Simulation summary

Task: estimate the DFT (PBE) result for TiO2 (space group Fd-3m).
Answer: unit-cell parameter a 8.404 angstrom, crystallographic density Dx 1.788 g/cc, mean nearest-neighbor separation 1.820 angstrom, minimum first-shell coordination distance d_min of O 1.820 angstrom and longest center-to-vertex distance in the O coordination polyhedron 1.820 angstrom
When TiO2 (rutile, P42/mnm) is measured, the density is 4.23 g/cm³ (from specific gravity).